{"compound": "clean C54-TiSi2(001)", "system": "Cl atom (bonded to Mo) of intact adsorbed MoOCl4, adsorbed at an areal density of 0.64/nm²", "method": "RPBE ΔSCF on r2SCAN+rVV10 geometries", "remark": "not checked against measurements; the thin slab distorts; the surface is metastable, as it has a lower form; partly dissociated, with a bond stretched by over 18%; at best metastable, as a reacted form is lower; a charge-transfer final state, so the main line may lie higher", "Cl 2p3/2 binding energy shift relative to Cl bonded to Mo in gas-phase MoOCl4 (work function of the adsorbate-free surface added) [eV]": -4.91}
{"compound": "interstitial B atom beneath the Cu(110) surface", "system": "1.8 boron atoms per nm², in the most stable of the sites lying up to 2.15 Å under the surface", "method": "RPBE on rescaled rev-vdW-DF2 geometries", "remark": "the same calculation in rev-vdW-DF2 missed its lab check on pure metals; a host atom moved far off its site", "absorption energy of B relative to BH3(g) − 3/2 H2(g) (negative = exothermic) [eV]": 0.36, "energy referenced to boron adsorbed on the surface [eV]": -0.01}